According to r2SCAN+rVV10, SrLaCuSe2S in Cmcm has a bulk modulus of 54 GPa.
At the r²SCAN level, Ga7Sn in Fm-3m shows a theoretical band gap with spin-orbit coupling of 0.00 eV.
According to r2SCAN+rVV10, Cs2SnI4Br2 in C2/m has a band centre from the valence band top (filled shells, I 5p) of -1.39 eV, an electrons per atom (filled shells, Br 4p) of 5.5 and a band centre from the valence band top (filled shells, Br 4p) of -1.88 eV.
At the r²SCAN level, Cl3 K1 Na2 in P-3m1 shows a volume of 24.8 Å³ per atom.
At the HSE06 level, Cd1 Cl9 Cs3 Mn2 in P-3m1 shows a theoretical band gap of 4.10 eV.
According to r²SCAN, NbVNi4 in C2/m has a volume of 12.0 Å³ per atom.
At the r²SCAN level, Al5 Ni2 V1 in I4/mmm shows a wavelength (dip in reflectance) of 410 nm and a reflectance (dip in reflectance) of 46 %.
According to r²SCAN, In3O2F5 in Pnma has a mean electron mass of 0.30 electron masses.
At the r²SCAN level, Al1 In2 Zr1 in I-4m2 shows a resistivity times mean free path along worst axis of 18.6 ×10⁻¹⁶ Ω m².
According to r²SCAN, Cs4 F12 Pb3 Sr1 in Im-3m has an electron density of states mass of 1.3 m_e, an effective density of conduction states at 300 K of 3.8e+19 per cm³, a distance to the next conduction band of 0.00 eV, a hole mass of 0.67 m_e, a hole density of states mass of 0.63 m_e and an effective density of valence states at 300 K of 1.3e+19 per cm³.
According to r²SCAN, Hf2Cu2Ga3 in C2/m has a unscreened plasma energy of free electrons of 4.20 eV, a least unscreened plasma energy over polarisations of 3.51 eV, a lowest plasmon of 14.99 eV, a sunlight absorbed by an opaque piece of 45 %, a daylight through a 10 nm film of 22 % and a width of hyperbolic range of 0.00 eV.
According to r²SCAN, In2 Pd1 Pt2 Ti3 Zn1 in Amm2 has a plasma frequency of 1.99 eV, a rms Fermi velocity of 2.98 ×10⁵ m/s, a resistivity times mean free path of 39.4 ×10⁻¹⁶ Ω m², a lowest plasma frequency of 0.63 eV, a highest plasma frequency of 3.27 eV and a resistivity times mean free path along best axis of 15.3 ×10⁻¹⁶ Ω m².